DFT results

| Crystal | Symmetry | Method | Result |
|---|---|---|---|
| Ga2Fr2As2Se | C2/m | r2SCAN+rVV10 | hole effective mass along b 0.24 mₑ; effective mass of holes at 8° to the bc-plane normal 2.4 mₑ; hole effective mass at 8° from the c axis 3.2 mₑ |
| Yb2Rb2SbP | P4mm | r2SCAN+rVV10 | occupied Sb 5s band center relative to the valence band maximum -9.29 eV; number of 5p electrons per antimony atom in filled states 4.1; occupied Sb 5p band center relative to the valence band maximum -2.36 eV; number of 3p electrons per phosphorus atom in filled states 4.1; occupied P 3p band center relative to the valence band maximum -2.63 eV |
| BiRbClF3 | C2/m | HSE06 | calculated min. direct gap 5.58 eV; calculated band gap with SOC 4.71 eV; calculated direct band gap with SOC 4.78 eV |
| TlSc(SO4)2 | P-3m1 | r2SCAN | electron effective mass in the ab plane 1.1 mₑ |
| AgFeSrP | P4/nmm | r2SCAN | mean Fe spin magnetic moment including the spin polarization it induces 2.5 μ_B |
| CsPmMo2O8 | P-3m1 | r2SCAN shifted to the HSE06 gap | refractive index n (λ → ∞) 1.75; ion-clamped dielectric constant 3.08; real part of the complex refractive index at 589 nm 1.79; optical anisotropy Δn in the long-wavelength limit 0.037; birefringence at 589 nm 0.038; Abbe coefficient 31 |
| AuFe3N | Pm-3m | r2SCAN | magnetisation μ_0M 1.62 T; spin polarisation P(E_F) -71 % |
| Li2Ga7 | Cm | r2SCAN | number of 4s electrons per gallium atom in filled states 1.0; occupied Ga 4s band center relative to the valence band maximum -6.85 eV; number of 4p electrons per gallium atom in filled states 2.2; occupied Ga 4p band center relative to the valence band maximum -3.66 eV |
| Ba2YO3F | P4/nmm | r2SCAN | modulus of rigidity 36.6 GPa; Young's modulus (Y) 95.9 GPa; Poisson's ratio 0.31; density ρ 5.49 g/cm³; bulk modulus under hydrostatic loading 83.3 GPa; universal anisotropy index A^U 0.22 |
| Bi2MgCaNa2 | Pmc2_1 | r2SCAN+rVV10 | hole effective mass along [001] 0.12 mₑ; hole effective mass along b 0.73 mₑ; hole effective mass along [100] 1.5 mₑ |
| Mo3W | Fm-3m | r2SCAN | C11 518 GPa; C12 169 GPa; C44 117 GPa |
| AgAs2 | P2_1/c | r2SCAN | electron DOS mass m_de 0.65 mₑ; effective density of states in the conduction band at 300 K 1.3e+19 per cm³; energy separation to the next conduction band 0.05 eV; effective mass of holes 0.43 mₑ; valence-band density-of-states effective mass 0.55 mₑ; valence-band effective DOS at 300 K 1e+19 per cm³ |